CrOCl, neutral vacancy on the Cl sublattice (V_Cl) in a sheet, 24-atom cell
functional: LDA
height between the outermost atoms: 5.038 Å
mean outward shift of the defect site's first shell of neighbours: 0.009 Å
largest shift of a host atom: 0.086 Å

Ga3PAs2 [P6_3mc, hexagonal], (10-10) slab, 6.8 Å film
functional: HSE06@PBE
computed band gap: 1.82 eV

W2B [I4/mcm, tetragonal], neutral N interstitial (N_i), under -2% of biaxial strain in the (001) plane, 24-atom cell
functional: PBEsol
density of states within about 0.4 eV of the Fermi level: 0.522 states/eV per atom

Ca2NI [R-3m, rhombohedral], (11-20) slab, 5.6 Å film
functional: PBEsol
mean distance to the nearest neighbour: 2.525 Å
distance between the film's outermost nuclei: 4.782 Å
shortest distance between two atoms: 2.182 Å